Within MS-B86bl, SnTi3 (Pm-3m, #221) is found to have an average volume per atom of 18.0 A^3/atom. Within PBEsol+D3(BJ), Ag2AuBi4 (C2/m, #12) (on the lattice of AuAg2Sn4) is found to have a near-Fermi-level density of states (DOS, window half-width ≈ 0.2 eV) of 0.386 states/eV per atom. Within r2SCAN+D3(BJ), C10H8Br2Cl2N2Pt (P-1) (at 4 GPa) is found to have a d_max from C to its first coordination shell of 1.382 Å and a dilatation ΔV/V of -14.96 %. Ba2EuSb2 (P-3m1) was studied in PBEsol (remark: without LO-TO splitting), where its ω_max(Γ) equals 124 1/cm. Within MS-PBEl, CoLu (R-3m, #166) is found to have a net magnetization of 0.52 μB/atom. Within WC, AlInPSb (P-4m2, #115) is found to have a formation energy per atom of -0.19 eV per atom. CsMg2Zn2As3 (Pmmm) was studied in LDA, where its orientationally averaged effective hole mass (harmonic average) equals 0.249 m₀. Within PBEsol, SnGe2STe2 (Imm2) is found to have an average volume per atom of 25.7 A^3/atom. Within LAK, a sheet of Sn2SeTe (+1% biaxial strain in its plane) (remark: doubtful: it relaxed to a cell whose proportions differ from the given one's by over 8%) is found to have a calculated direct gap Eg,dir of 1.707 eV. Hf4Ni4BiSb3 (Fmm2) was studied in r2SCAN+D3(BJ), where its near-Fermi-level density of states (DOS, window half-width ≈ 0.4 eV) equals 0.559 states/eV per atom. Na2CdCl4 (C2/m) was studied in PBEsol, where its average volume per atom equals 23.4 A^3/atom. Cl2F2KTi (P4/mmm, #123) was studied in PBEsol+DMFT, where its maximum PM-phase persistent d-shell moment equals 0.980 μ_B and its largest equal-time local magnetic moment of any d shell equals 1.259 μ_B. NiPS3 (C2/m, #12) (+2% uniaxial strain along [100]) was studied in r2SCAN+rVV10, where its d_max from Ni to its first coordination shell equals 2.471 Å and its mean lateral strain ε_lat equals -0.355 %. Co3Ni (P4/mmm, #123) was studied in PET-OMat-S (machine-learned potential), where its formation energy per atom equals 0.01 eV per atom. Within PBEsol, CHf2Tl MAX phase (+1.5% uniaxial strain along [0001]) is found to have a near-Fermi-level density of states (DOS, window half-width ≈ 0.2 eV) of 0.243 states/eV per atom, a strain energy per atom of 2.260 meV per atom and a uniaxial stress (tension positive) of 3.320 GPa. BaMn2PSb (I4mm, #107) (no spin) was studied in WC, where its near-Fermi-level density of states (DOS, window half-width ≈ 0.4 eV) equals 1.238 states/eV per atom.